Calculated properties

r2SCAN+rVV10 predicts that C3H5N13O2 (C2/c) has a computed energy gap of 3.62 eV.
HSE06 gives Tl2RhS3 (P21/m) a computed energy gap of 0.00 eV.
HSE06 predicts that C22H34O4 (P-1) has a computed energy gap of 5.94 eV.
HSE06 predicts that Tl(NO3)3·3H2O (R-3) has a computed energy gap of 4.16 eV.